At the PBEsol level, cleavage through a sheet of interstitial H in the (0001) plane of hexagonal Co (P6₃/mmc) (H areal density 4.78 nm⁻², i.e. 1 per 4 in-plane primitive cells, uncharged cell, interlayer spacing 1.98 Å at the cut) (remark: not checked against measurements) shows a relaxed work of separation W_sep (both surfaces combined) of 4.59 J/m^2.

According to PBEsol on rescaled r²SCAN geometries, cleavage through a sheet of Pb on Cu sites in the (111) plane of cubic Cu (Fm3̄m) (Pb areal density 4.52 nm⁻², i.e. 1 per 4 in-plane primitive cells, uncharged cell, interlayer spacing 2.06 Å at the cut) (remark: not checked against measurements) has a relaxed work of separation W_sep (both surfaces combined) of 1.493 J/m^2.

At the PBEsol on rescaled r²SCAN geometries level, cleavage through a sheet of interstitial H in the (111) plane of Al (Fm-3m) (29.04 H per nm² or 2 per primitive cell of the plane, neutral cell, cut between atomic planes 2.30 Å apart) (remark: not checked against measurements; the guests by themselves already part the crystal) shows a relaxed work of separation W_sep (both surfaces combined) of -0.099 J/m^2.

According to RPBE on rescaled r²SCAN geometries, cleavage through a sheet of S on Ru sites in the (0001) plane of Ru (P63/mmc) (3.95 S per nm² or 1 per 4 primitive cells of the plane, neutral cell, cut between atomic planes 2.13 Å apart) (remark: not checked against measurements) has a relaxed work of separation W_sep (both surfaces combined) of 3.47 J/m^2.